Computed values

At the HSE06 hybrid DFT level, a near-interface V_Ga for SiO₂ on polar-face GaN (5.9 Å into the GaN from interface 1, the Ga face, (0001), of GaN against SiO2, at a site bonded to 4 N) (remark: one site in one model; the defect moves or rebonds away from this site; not converged with the cell's size; an unsure charge correction; this method missed its lab check) shows a transition level above valence band of GaN (+4/+3) of 0.17 eV, a transition level below conduction band of GaN (+4/+3) of 3.04 eV, a transition level above valence band of amorphous SiO2 (+4/+3) of 1.18 eV, a transition level below conduction band of amorphous SiO2 (+4/+3) of 6.29 eV, a transition level above valence band of GaN (+3/+2) of 0.84 eV and a transition level below conduction band of GaN (+3/+2) of 2.37 eV.